Q: What does DFT (LDA) give for C4H8N3O4As (#1) (at the lattice parameters of C4H8N3O4P) (remark: doubtful)?
A: The electron effective mass is 5.41 m0.

Task: estimate the DFT (r2SCAN) result for Lu3Cu3SeS5 (#157) (+3% [1-100]/[11-20] shear strain) (remark: doubtful).
Answer: electron effective mass 0.69 m0

Task: estimate the DFT (PBEsol) result for Na3ClI2 (#44).
Answer: electron effective mass 0.38 m0

Task: estimate the DFT (PBEsol) result for ZnSn2O5 (C2/c).
Answer: electron effective mass 0.23 m0

Q: What does DFT (LDA) give for C6H4BCl3N2Se (#12) (under 1.5 GPa) (remark: doubtful)?
A: The electron effective mass is 2.67 m0.

Task: estimate the r2SCAN+D4 result for C5H10N2Te2 (C2/c).
Answer: electron effective mass 4.62 m0

Q: What does DFT (PBEsol) give for SrNiTeO6 (#149)?
A: The electron effective mass is 1.98 m0.

Q: What does DFT (r2SCAN) give for NiCdF6 (#148) (-1% axial strain in the [0001] direction) (remark: doubtful)?
A: The electron effective mass is 3.90 m0.

Q: What does DFT (PBEsol) give for Ga2Si2O7 (#12) (-3.6% axial strain in the [001] direction)?
A: The electron effective mass is 0.38 m0.

Q: What does r2SCAN-L give for ordered Cs0.5Rb0.5CuH2 (#216)?
A: The electron effective mass is 0.25 m0.

Q: What does DFT (PBEsol) give for KAuTeSe2 (#15)?
A: The electron effective mass is 0.30 m0.

Task: estimate the DFT (PBEsol) result for Na2ScCrO4 (#10) (remark: doubtful).
Answer: electron effective mass 1.30 m0

Q: What does GLLB-SC give for Mg2PbCl6 (#162)?
A: The electron effective mass is 0.97 m0.

Task: estimate the MS0 result for ordered K0.6Na0.4Br (#139).
Answer: electron effective mass 0.40 m0

Q: What does DFT (PBEsol) give for AlBiO3 (C2/m) (+1% biaxial strain in the (001) plane)?
A: The electron effective mass is 0.76 m0.

Q: What does DFT (PBEsol) give for Cs2Cu2Cd2Se3S (Cm) (+0.75% uniaxial strain along [100])?
A: The electron effective mass is 0.28 m0.